Computed values

(-111)-oriented monoclinic HfO2 after surface hydroxylation (2.3 × 10¹⁴ terminal and 2.3 × 10¹⁴ bridging OH groups/cm²), C atom (bonded to H, C and N; 2.6 Å above the adsorbate-free surface's top heavy atom) of intact adsorbed imidazole, coverage 0.76 per nm²; r2SCAN on r2SCAN+rVV10 geometries; initial-state Bader charge of C (no core hole) 0.33 e; C Bader charge (core-hole state, incl. hole charge) -0.76 e; adsorbate's uptake of Bader electrons in response to core ionisation (overstates the charge transfer) 0.12
CHCHCHCHCCHC adsorbed on Ir(111); rev-vdW-DF2 (remark: this method missed its lab check); energy of formation from CH4(g) and H2(g) 6.14 eV
monoclinic ZrO2 (space group P21/c), interstitial N, charge -2, spin 1/2, about C1 symmetry, nucleus: Zr with 7 O at 2.08 to 2.40 Å and 1 N at 2.12 Å, 2.12 Å from the atom with the most spin; HSE (remark: this charge is never the stable one; the isotropic part is numerically unsure by about 3 MHz; the isotropic part lacks core polarization); zirconium-91 principal hyperfine coupling (smallest in magnitude) 12.6 MHz; ⁹¹Zr hyperfine interaction tensor eigenvalue of second-largest magnitude 13.0 MHz; A(⁹¹Zr) principal value (largest in magnitude) 13.6 MHz
TiCl4 adsorbed on fluorinated hexagonal La2O3(0001), with 15.0 F per nm², coverage 0.83 per nm², intact; ωB97M-V//r2SCAN+rVV10 (remark: not checked against measurements; one of several forms of this termination; the surface is metastable, as it has a lower form); adsorption energy (negative if bound) -0.99 eV